According to CCSD(T)//ωB97X-D3(BJ), the gas-phase dissociative electron attachment e⁻ + La(SiMe3)Cl2 → LaCl2⁻ + SiMe3 (remark: not checked against measurements) has a thermochemical threshold energy at 0 K of 0.92 eV.

According to CCSD(T)//ωB97X-D3(BJ), the gas-phase ion-pair formation e⁻ + Y(NHMe)3 → Y(NHMe)2⁺ + NHMe⁻ + e⁻ (remark: not checked against measurements) has a thermochemical threshold energy at 0 K of 8.74 eV.